* H-terminated Ge(111) except at the reaction site, reaction I* + H* → HI(g) (recombinative desorption) at two neighbouring top atoms (Ge-I and Ge-H), surface supercell of 1.25 nm²: HSE06-D3(BJ)//r²SCAN+rVV10 (remark: not checked against measurements) E_rxn to fully separated products 2.86 eV
* Si-O bond-breaking step in the wet etch of Si(OSiH3)(CH3)2-OSiH3 (low-k organosilicate glass cluster model) by aqueous F⁻ with NH4⁺, 1 M pre-complexed etchant, +3 explicit H2O, associative route: PBE0-D3(BJ)/SMD//B3LYP-D4 (remark: this method missed its lab check; the change with temperature is unreliable) log10 of the reaction rate per bond in 1/s from the Eyring equation at 80 °C with the preassociated etchant complex at 1 M -0.7
* C on Si's site with added H near the interface of nitrided SiO2 on the polar faces of 4H-SiC, 3.2 Å into the 4H-SiC from interface 1, the Si face, (0001), of 4H-SiC against nitrided SiO2: HISS (remark: one site in one model; not checked against measurements) energy released on binding a free H atom, with the defect in charge state -1 both before and after 3.55 eV, Eb vs. free H atom (EF = Ec of 4H-SiC, > 0 if bound) 3.55 eV
* initially bare 4H-SiC(11-20), after adsorbing 7.5 H per nm², removal of one surface atom as CH4(g), 1.07 nm² cell: r²SCAN+rVV10 (remark: not checked against measurements; an upper bound) energy cost of removal at the easiest site found, with any ligands abstracted from the surface 4.88 eV
* amorphous Ga-Zn-O with Ga:Zn = 5:1, O atom (bonded to 3 Ga; 3.11 Å from the defect) at an O vacancy with two H 2.7 and 4.2 Å away (charge +2; as one H on metal and a hydroxyl; the missing O was bonded to 3 Ga; the metals nearest to the vacant site are Ga at 2.0 Å, Ga at 2.1 Å, Ga at 2.4 Å, Ga at 2.8 Å and Ga at 3.4 Å): r2SCAN (remark: not checked against measurements; a learned potential made the glass; without the cell's charged background, about 0.2 eV higher per unit of positive charge; with the core hole its sign may differ) initial-state O 1s core-level binding energy shift relative to the O average in the defect-free film 0.33 eV, O 1s BE shift (initial state only, same atom, defective minus pristine) 0.08 eV
* fluorine substituting for oxygen in amorphous indium gallium zinc oxide (In:Ga:Zn = 2:3:1), on a host O site, original nearest neighbours Ga (1.86 Å), Ga (2.06 Å), In (2.20 Å) and In (2.23 Å): DD-PBE0 (remark: a learned potential made the glass; not checked against measurements; one site in one model; one of its charges may have a lower form; includes a lasting rearrangement of the glass) (+/−) charge transition level below the CBM -0.02 eV
* amorphous InGaZnO4 with a surface OH density of 6.9 nm⁻², band of the antisymmetric deformation of CH3 bonded to C (mixed with the scissor of CH2 bonded to C and N; 4 modes per cell) at the reacting site before the step O-H* + O-SiH2(NEt2)* → (O)2SiH2* + HNEt2 (earlier: SiH2(NEt2)2 binds at O-H and loses NEt2 as HNEt2), simulation cell of 1.2 nm²: r²SCAN+rVV10 (remark: such values missed their lab check in r2SCAN+rVV10; one small patch, and a learned potential made the glass) lower end of the band's harmonic frequency range 1464 cm-1, harmonic wavenumber of the highest mode in the band 1503 cm-1
* N1 Ti2 [P42/mnm], vacancy-mediated migration of Ga, Ti-substitutional, in a pair with V_Ti, rich limits at Δμi = 0 or zero vacancy formation energy, whichever is reached first, without other compounds: PBEsol on r²SCAN geometries (remark: the same calculation in r2SCAN missed its lab check; diffusion in real samples may be far faster) activation energy for diffusion including vacancy formation in the titanium-rich limit 5.99 eV, activation energy for diffusion including vacancy formation in the nitrogen-rich limit 3.78 eV
* gas-phase dissociative ionization e⁻ + CrCp(CO)(NO) → Cr(CO)(NO)⁺ + Cp + 2 e⁻: B2GP-PLYP-D3(BJ)//ωB97X-D3(BJ) (remark: not checked against measurements) thermochemical threshold Eth(0 K) 10.40 eV
* clean wz-ZnO(10-10) surface, O atom (in C9H21O3Ti; bonded to C and Ti) of the adsorbed product of the step Ti(OiPr)4 → Ti(OiPr)3* + OiPr*, coverage 0.75 × 10¹⁴ cm⁻²: r²SCAN ΔSCF on r²SCAN+rVV10 geometries (remark: not checked against measurements; the product may have lower forms) core-electron binding-energy shift of O 1s relative to O bonded to C and Ti in Ti(OiPr)4 vapour 0.79 eV, initial-state part of the O 1s shift (relative to O bonded to C and Ti in gaseous Ti(OiPr)4) 1.99 eV, final-state (screening) part of the O 1s shift (relative to O bonded to C and Ti in gaseous Ti(OiPr)4) -1.20 eV
* solid Hf2(C6H15NSi)2(NMe2)4 (C6H15NSi has SMILES CC[Si]([N-2])(CC)CC), hypothetical molecular crystal isostructural with its titanium counterpart, space group P21/c, 2 formula units per primitive cell: r²SCAN+rVV10//rev-vdW-DF2 (remark: the same calculation in rev-vdW-DF2 missed its lab check on differences between like compounds; melting and decomposition are ignored) log10 of the vapor pressure in Pa at 25 °C -7.2, log10 of the vapor pressure in Pa at 125 °C -0.3, log10 of the vapor pressure in Pa at 175 °C 1.9, log10 of the vapor pressure in Pa at 225 °C 3.7, temperature at which the vapour pressure of the solid reaches 1 Torr 453 K
* amorphous Ga-Zn-O with Ga:Zn = 1:2, Zn atom (neighbours O at 1.86, 1.93, 2.15 and 2.16 Å; nearest metal Zn at 2.81 Å; 3.08 Å from the defect) at interstitial H (charge +1; as a hydroxyl; nearest metals Zn at 2.4 Å, Ga at 2.4 Å, Zn at 2.5 Å, Zn at 2.7 Å and Ga at 2.9 Å): r2SCAN (remark: not checked against measurements; a learned potential made the glass; without the cell's charged background, about 0.2 eV higher per unit of positive charge; with the core hole its sign may differ) initial-state Zn 1s core-level binding energy shift relative to the Zn average in the defect-free film 0.34 eV, Zn 1s BE shift (initial state only, same atom, defective minus pristine) 0.44 eV
* polar orthorhombic (Pca21) HfO2 with C on 1.56% of the anion sites and compensating vacancies on 1.56% of the O sites, stress-free, Hf32CO62 cell, uniform polarization reversal through the tetragonal structure: r2SCAN (remark: not checked against measurements) polarization reversal barrier 51.7 meV per formula unit, relative energy of the reversed state (initial state = 0, dopants not redistributed) 0.0 meV per formula unit, spontaneous polarization Ps (half the switched charge along c) 46.2 μC/cm2
* As1 Ga1 [F-43m], Zn dopant on the Ga sublattice at the As-core Lomer dislocation (pure edge), Burgers vector 1/2⟨110⟩, line along ⟨110⟩, glide plane (001), core structure: 5/7 ring, one defect per 16.0 Å of line: r2SCAN (remark: this method missed its lab check in Si; the clean dislocation would itself be charged; includes the potential of a charged line, which depends on the cell; the crystal between the cell's cores is strongly sheared) defect–dislocation binding energy for q = -1, positive for attraction 0.71 eV
* α-quartz SiO2 [P3221], C_Si-V_O pair, spin magnetic moments of 1 and 0 μB in charge states +1 and 0, respectively, metastable in charge state 0: DD-r²SCAN (remark: one charge is never the lowest (negative U); such values missed their lab check) structural relaxation energy of the q = +1 state from the atomic positions of the q = 0 state 3.98 eV, structural relaxation energy of the q = 0 state from the atomic positions of the q = +1 state 3.07 eV
* CuAu-I ordered InGaAs2 [P-4m2], Si on In's site next to a vacancy of In, In and Ga in alternate (001) planes (the real alloy is mostly random), charge -2, Cs symmetry, local vibrational mode: the 2nd highest of 3: r2SCAN harm. freq. 338 cm-1, harmonic vibrational frequency (64-site supercell, single k-point) 341 cm-1, harmonic wavenumber for ²⁸Si → ³⁰Si isotopic substitution at the Si atom of the defect 328 cm-1
* monoclinic ZrO2 [P21/c], La_Zr-N_O pair, charge 0, at a 4-fold site of O, C1 symmetry, local vibrational mode: the only one, mainly a stretch of O-N: PBEsol at r²SCAN's lattice (remark: its lab check passed, but had no case like this; may lie within the host's longitudinal optical band) harm. freq. 841 cm-1
* wurtzite BeO, B_Be-B_Be pair, defect charge of 0: r2SCAN Bader charge on a single O atom at 1.7 Å from the defect centre -1.66 e, 2-atom average of the O net atomic charge (Bader) at 1.9 Å from the defect center -1.69 e, 2-atom average of the O net atomic charge (Bader) at 2.1 Å from the defect center -1.68 e, Bader charge on a single Be atom at 2.2 Å from the defect centre 1.72 e, Bader charge on a single Be atom at 2.3 Å from the defect centre 1.72 e, Bader charge on a single O atom at 2.3 Å from the defect centre -1.67 e
* hexagonal GaN, Ge_Ga-F_i pair, charge 0, Cs symmetry, local vibrational mode: the 2nd highest of 8 found about its light atoms: HSE06 at r²SCAN's lattice (remark: further local modes may be missing) harm. freq. 800 cm-1
* Si2H6 on the chlorinated monoclinic HfO2 (-111) surface (Cl: 2.3 terminal, 6.9 bridging per nm²), molecular adsorption, coverage 0.76 nm⁻²: r²SCAN+rVV10 (remark: not checked against measurements) adsorption energy, defined as E(adsorbate/surface) − E(surface) − E(free adsorbate) -0.29 eV
* substitutional zinc on an tungsten site in a-W2C, arithmetic mean over sites: PBEsol on r²SCAN geometries (remark: not checked against measurements; a learned potential made the glass) E_f of the substitutional defect relative to bulk Zn and bulk W 0.79 eV
* organosilicate glass (SiCOH) with CH3/Si = 1/3 (Si30C10O55H30 model), reaction Si-CH3 + H2S → Si-SH + CH4 of one molecule with one Si-CH3 bond, post-reaction structure, single representative site, starting from Si-C length 1.84 Å, attacked Si coordination 3 O + 1 C, leaving C coordination 3 H + 1 Si, angles at C of 110, 111 and 111 deg to the bond: r²SCAN+rVV10 (remark: the glass is a bond-switching model) Bader charge on Si at the site of attack 3.14 e, partial charge (Bader) on the molecule's S -0.68 e
* pristine rutile TiO2(110), surface Ti atom (bonded to 5 O, and to N of the adsorbate; 1.2 Å below the adsorbate-free surface's top heavy atom; one of 2 alike) beside reacted Hf(NMe2)4 (split into C6H18HfN3 (on O and Ti) and C2H6N (on Ti)), coverage 0.87 × 10¹⁴ cm⁻²: HSE06 ΔSCF on r²SCAN+rVV10 geometries (remark: its lab check passed, but had no case like this; its calibration, in a metal, may not carry over; other products may be lower; less sure, as electrons probably drifted into a level that the hole pulls down; less sure for a transition metal in a compound) binding energy Eb of the titanium 2p3/2 level with respect to the vacuum level of the surface without adsorbates (calibrated to one measured line) 464.15 eV
* CH4 adsorbed on hydroxylated tetragonal SrTiO3(001), SrO-ended, with 3.3 OH that bridge two Sr and 3.3 lattice OH per nm², coverage 0.83 per nm², intact: r²SCAN+rVV10 (remark: the real surface's reconstruction is left out; the surface is metastable, as it has a lower form) energy cost of deforming the surface to its adsorbed geometry 0.01 eV, E_def(adsorbate) 0.00 eV, adsorbate-surface interaction energy relative to the deformed fragments -0.26 eV, non-local dispersion part of the adsorption energy -0.13 eV, zero-point energy change upon adsorption (ΔZPE) 0.04 eV, highest harmonic ν̃ of the adsorbate 3126 cm-1
* the aqueous cleavage of the Ge-O bond of Ge(GeH3)2(OH)-OGeH3 (a cluster model of germanium's native oxide) by H3PO4, 3 further explicit waters, etchant at 1 mol/L, associative path: r²SCAN-D4/SMD//B3LYP-D4 (remark: this method missed its lab check; the change with temperature is unreliable) lg(k/s⁻¹) per bond from Eyring theory at 80 °C and c(etchant) = 1 mol/L 5.5, lg(k/s⁻¹) per bond from Eyring theory at 160 °C and c(etchant) = 1 mol/L 4.9
* amorphous Ga2O3, O atom (bonded to 3 Ga at 1.81 to 1.97 Å) (the lower in coupling of 2 such), defect-free, quenched sample 7: HSE06 on r²SCAN geometries (remark: such values missed their lab check; a learned potential made the glass) C_Q (e²qQ/h) of ¹⁷O 4.64 MHz
* amorphous In-Ga-Zn oxide (In:Ga:Zn = 4:1:1), In atom (bonded to 5 O; 3.87 Å from the defect) at interstitial H (charge +1; as a hydroxyl; nearest metals Zn at 2.3 Å, Ga at 2.5 Å, In at 2.6 Å, In at 3.4 Å and In at 3.4 Å): r2SCAN (remark: not checked against measurements; a learned potential made the glass; includes a lasting rearrangement of the glass; without the cell's charged background, about 0.2 eV higher per unit of positive charge; with the core hole its sign may differ) initial-state In 1s core-level binding energy shift relative to the In average in the defect-free film -0.13 eV, In 1s BE shift (initial state only, same atom, defective minus pristine) 0.01 eV
* a parallel bilayer of GaSe in AbbA AbbA stacking, at +2% biaxial strain, sites lettered from the bottom, anions in capitals: optB86b-vdW (remark: not checked against measurements; sensitive to the choice of valence shells) ΔE vs. AbbA BccB stacking 78.06 meV per unit cell, vdW gap d_vdW (atomic plane to atomic plane) 3.849 angstrom
* the reaction AlH3(N(CH3)3)* → AlH3* + N(CH3)3* on Al/Co-terminated CoAl(110) precovered with 6.6 Cl per nm², 0.91 nm² cell: harmonic transition-state theory on RPBE//rev-vdW-DF2 (remark: no saddle was found on the path; may be too fast, as any rise to the separated fragments isn't counted) log10 of the reactive sticking coefficient at 300 °C, neglecting site blocking by the layer 0.0
* SiO2/GaN(1-100), Ga atom (bonded to 3 N at 1.86 to 1.88 Å; 0.0 Å from the defect's centre; 1.0 Å into the GaN from the interface) at a Ga dangling bond (backed by three N) (charge +1; 1.0 Å into the GaN from the interface) in a stack: HSE06 ΔSCF (remark: atoms' shifts narrowly missed their lab check; one small model of the interface) defect-induced shift in the Ga 2p binding energy of the same atom 2.15 eV
* gaseous ZrOI, name: iodooxozirconium: G0W0@ωB97X-D3(BJ)//ωB97X-D3(BJ) (remark: not checked against measurements) ionization energy of occupied level 1, counted from the highest, degenerate levels grouped 7.1 eV, ionization energy of occupied level 2, counted from the highest, degenerate levels grouped 9.5 eV, ionization energy of occupied level 3, counted from the highest, degenerate levels grouped 9.7 eV, ionization energy of occupied level 4, counted from the highest, degenerate levels grouped 10.5 eV, ionization energy of occupied level 5, counted from the highest, degenerate levels grouped 11.5 eV, ionization energy of occupied level 6, counted from the highest, degenerate levels grouped 11.7 eV
* OH-terminated α-Al2O3(0001) with 15.3 bridging OH nm⁻², band of the Al-O stretch of OH bonded to two Al (one mode per cell) at the reacting site after the step O-H* + SiMe2(NMe2)2 → O-SiMe2(NMe2)* + HNMe2, simulation cell of 1.4 nm²: PBEsol (remark: the product may have lower forms) mean internuclear distance r of the bonds taking part in the stretch 1.822 angstrom